Simulation summary

formula & symmetry & theory & result \\
\hline
LaPdGa2 & R-3m & r2SCAN meta-GGA & average QTAIM charge of La 1.47 e; average QTAIM charge of Pd -0.98 e; average QTAIM charge of Ga -0.24 e \\
Tl3Ac2NpTe6 & C2/m & r2SCAN+rVV10 & average QTAIM charge of Tl 0.49 e; average QTAIM charge of Ac 1.89 e; average QTAIM charge of Np 1.67 e; average QTAIM charge of Te -1.15 e \\